WSSe [No. 164], sheet, N = 3 layers
functional: PBE
remark: doubtful
E_vac − E_CBM: 3.5 eV

ordered Sb2Se1.5Te1.5 [No. 31], sheet, layer number N = 1
functional: HSE06@PBE
E_vac − E_CBM: 3.9 eV

Bi2Te2Se, sheet
functional: HSE06
E_vac − E_CBM: 4.4 eV

ordered Sb2S0.5SeTe1.5, sheet
functional: PBE+D3(BJ)
remark: doubtful
E_vac − E_CBM: 4.1 eV

rutile TiO2 [P42/mnm], (100) surface, 4.6 Å film
functional: HSE06
E_vac − E_CBM: 4.2 eV
measured: TiO2 (rutile, P42/mnm): electron affinity 3.9 eV (approximate)

HfSSe [P3m1], sheet, 4 layers
functional: r²SCAN
remark: doubtful
E_vac − E_CBM: 5.2 eV

ordered W0.5Mo0.5S1.5Se0.5 [No. 8], sheet, N = 2 layers
functional: r²SCAN+D3(BJ)
remark: doubtful
E_vac − E_CBM: 4.7 eV

2H-copper gallium oxide (10-10) surface, 10.2 Å thick layer
functional: LDA
E_vac − E_CBM: 4.5 eV

ordered Cd0.5Zn0.5S (11-20) surface [No. 156], 3.9 Å thick layer
functional: PBEsol
E_vac − E_CBM: 3.6 eV

1T-tin(IV) selenide [No. 164], sheet, N = 3 layers
functional: PBE+D3(BJ)
E_vac − E_CBM: 5.3 eV
measured: SnSe2 (P-3m1): electron affinity 5.18 eV (n-type)

ZrCaSb2 (11-20) surface [No. 166], 8.4 Å thick layer
functional: PBE+rVV10L
E_vac − E_CBM: 4.0 eV

NaNO2 [Imm2], (010) surface, 13.6 Å film
functional: PBE0@PBE
E_vac − E_CBM: 3.3 eV

ordered GaP0.5As0.5, (100) film, thickness ≈ 8 Å, indexed as {11-20} in the underlying hexagonal cell, Sb substituted for the outermost As
functional: HSE06@PBE
E_vac − E_CBM: 3.5 eV

diamond-cubic Ge [Fd-3m], (111) surface, 16.6 Å film, hydrogen-capped
functional: PBE
E_vac − E_CBM: 4.2 eV

ScSbSeTe2, sheet
functional: r²SCAN
remark: doubtful
E_vac − E_CBM: 3.3 eV

In3ScTe4 (100) surface [No. 121], 12.4 Å thick layer
functional: PBE
E_vac − E_CBM: 4.5 eV

CdHgSSe [R3m], (11-20) surface, 8.6 Å film
functional: r²SCAN
E_vac − E_CBM: 4.5 eV

ordered Mg0.8Zn0.2O (100) surface [No. 12], 12.9 Å thick layer
functional: PBEsol
E_vac − E_CBM: 4.1 eV

BiSbTe3 [No. 10], sheet, layer number N = 1
functional: HSE06
E_vac − E_CBM: 4.2 eV

B1 lithium hydride (001) surface, 4.0 Å thick layer
functional: PBE0@PBE
E_vac − E_CBM: 1.3 eV

disodium oxide (Na2O) [No. 225], (111) facet, 9.6 Å thick layer
functional: PBEsol
E_vac − E_CBM: 1.5 eV

chalcopyrite copper indium diselenide (110) surface, 8.3 Å thick layer
functional: PBE+D3(BJ)
E_vac − E_CBM: 4.4 eV
measured: CuInSe2 (chalcopyrite, I-42d): electron affinity 4.58 eV (300 K)

SnZnBeGeP4 (100) surface [No. 82], 8.1 Å thick layer
functional: PBEsol
E_vac − E_CBM: 4.3 eV

tetragonal barium peroxide (110) surface [No. 139], 16.0 Å thick layer
functional: WC
E_vac − E_CBM: 1.0 eV

ordered Sn0.5Ge0.5Sb2Te4, sheet
functional: optB88-vdW
remark: doubtful
E_vac − E_CBM: 4.4 eV

Tl4V2O7 [P-3m1], (10-10) surface, 15.8 Å film
functional: r²SCAN
E_vac − E_CBM: 3.1 eV

ordered InSe0.5S0.5, sheet
functional: HSEsol
remark: doubtful
E_vac − E_CBM: 4.5 eV

AlBNSb (11-20) surface [No. 160], 6.8 Å thick layer
functional: LDA
E_vac − E_CBM: 4.2 eV

Sn2GeSi [R3m], (11-20) surface, 6.4 Å film, hydrogen-capped
functional: PBEsol
E_vac − E_CBM: 3.5 eV

stannous oxide (SnO) [No. 31], sheet, layer number N = 1
functional: HSE06@PBE
E_vac − E_CBM: 2.6 eV
measured: SnO (P4/nmm): electron affinity 3.8 eV (printed film about 4 nm thick, UPS)

ordered Sn0.5Ge0.5Bi2Te4 [No. 12], sheet, N = 2 layers
functional: LDA
E_vac − E_CBM: 4.6 eV

YTaO4 [I-4m2], (100) surface, 8.0 Å film
functional: PBE
E_vac − E_CBM: 3.0 eV